{"formula": "BeHgS2", "sg": "Pna21", "case": "(100) surface, 12.8 Å film", "xc": "hybrid DFT (HSE06)", "ionization energy [eV]": 6.6}
{"formula": "KRh2P2", "sg": "I4/mmm", "xc": "PBEsol+DMFT", "maximum dynamically screened moment of a d shell in the paramagnetic state [Bohr magnetons]": 0.047, "maximum equal-time d-shell moment [Bohr magnetons]": 1.216, "quasiparticle mass enhancement": 1.050}